crystal, space group, system, method, remark, result
Pb2TiSnO6, "Pmm2, No. 25", -, r2SCAN meta-GGA, -, computed min. direct gap 2.736 eV
MAX-phase Mo2GaC, -, "+2.4% biaxial strain in the (0001) plane, other dimensions held", GGA-PBEsol, -, DOS near EF (about ±0.2 eV) 0.603 states/eV per atom; ⟨σ∥⟩ (tension positive) 9.051 GPa
NbWCSi, "Pmm2, No. 25", -, r2SCAN meta-GGA, -, DOS near EF (about ±0.2 eV) 0.422 states/eV per atom; ⟨vF⟩ 4.093 10⁵ m/s
Nb2MnSi6, C222, -, r2SCAN meta-GGA, -, computed Eg 0.00 eV
rhombohedral BFO, -, +0.5% biaxial strain in the (0001) plane, GGA-PBE, -, computed min. direct gap 1.044 eV
InSnTe2, "P4/mmm, No. 123", -0.5% biaxial strain in the (001) plane, GGA-PBEsol, -, DOS near EF (about ±0.2 eV) 0.420 states/eV per atom; ⟨vF⟩ 6.020 10⁵ m/s; energy relative to the unstrained structure 0.565 meV/atom; ⟨σ∥⟩ (tension positive) -0.429 GPa
Ti2Si3C3Sn2, "R3m, No. 160", -, SevenNet-0 (machine-learned potential), without LO-TO splitting, top zone-centre optical mode 780 cm^-1
Li2GaAlO4, C2/m, +3% biaxial strain in the (001) plane, GGA-PBE, -, energy relative to the unstrained structure 10.41 meV/atom; ⟨σ∥⟩ (tension positive) 6.136 GPa
MgZn2Te3, "P3m1, No. 156", +1.6% biaxial strain in the (11-20) plane, PET-OMat-S (machine-learned potential), -, energy relative to the unstrained structure 3.582 meV/atom; ⟨σ∥⟩ (tension positive) 1.133 GPa
Ti3AlB, "Pm-3m, No. 221", -2.4% uniaxial strain along [110], GGA-PBE, -, DOS near EF (about ±0.2 eV) 0.608 states/eV per atom; energy relative to the unstrained structure 6.509 meV/atom; uniaxial tensile stress (negative in compression) -5.586 GPa
In6TeSe2S3, "Cm, No. 8", "-3.6% uniaxial strain along [100], other dimensions held", PBE+D3(BJ), -, conduction-band effective mass 0.11 m0
GeZrO3, Pm-3m, -, GGA-PBEsol, -, mean atomic volume 13.6 Å3/atom